Computed values

aqueous [SiO2F(OH)]²⁻ (tetrahedral, singlet) was studied in B3LYP-D4/C-PCM with 12 explicit outer waters, where its Si–F bond length (avg.) equals 1.648 Å, its average Si–O(oxo) bond length equals 1.600 Å, its average Si–O distance to the hydroxo ligands equals 1.669 Å, its total number of HBs donated to the outer solvating waters equals 1 and its total number of HBs accepted from the outer solvating waters equals 7.

Within B3LYP-D4/C-PCM with 12 explicit outer waters, [SiF₃(OH)₂]⁻ in aqueous solution (trigonal bipyramidal, singlet) is found to have a Si–F bond length (avg.) of 1.698 Å, an average Si–O distance to the hydroxo ligands of 1.659 Å, a total number of HBs donated to the outer solvating waters of 2 and a total number of HBs accepted from the outer solvating waters of 5.

[SiF₃(OH)₃]²⁻ dissolved in water (octahedral, singlet) was studied in B3LYP-D4/C-PCM with 12 explicit outer waters, where its Si–F bond length (avg.) equals 1.735 Å, its average Si–O distance to the hydroxo ligands equals 1.776 Å, its total number of HBs donated to the outer solvating waters equals 2 and its total number of HBs accepted from the outer solvating waters equals 9.